KHF₂ in #5; r2SCAN; net magnetic moment μ 0.0 μB/atom
BaSi₅PN₉ in #8; r2SCAN; calculated energy band gap 4.4 eV
Ba2H3I in P-3m1; HSE06; calculated direct band gap 3.55 eV; mass per unit volume 4.72 g/cm3; ΔE vs. competing phases -12 meV per atom
NaLu₅C₂O₄ in #65; r2SCAN; calculated energy band gap 0.0 eV
Gd(OH)₂Cl·H₂O in #12; r2SCAN+rVV10; net magnetic moment μ 0.0 μB/atom
KLi(N3)2 in C2; r2SCAN; formation energy per atom -0.2 eV per atom
CuCr₂Se₃Br in #46; r2SCAN; mass per unit volume 5.52 g/cm3; ΔE vs. competing phases 11 meV per atom; cohesive energy E_c 3.58 eV per atom
(P₃N₃Br₆)(Br₂) in #8; r2SCAN+D4; mass per unit volume 3.17 g/cm3; ΔE vs. competing phases 55 meV per atom
AgMnO₂ in #12; r2SCAN; net magnetic moment μ 0.0 μB/atom
TlHg₂ScF₆ in #47; an optimally tuned hybrid with spin-orbit coupling; calculated energy band gap 4.2 eV
Cr5MnB4 in P4/m, no spin; PBE; V/N 9 Å³/atom
Na₂PdH₄ in #139; r2SCANh; calculated direct band gap 3.37 eV; mass per unit volume 2.87 g/cm3; ΔE vs. competing phases -33 meV per atom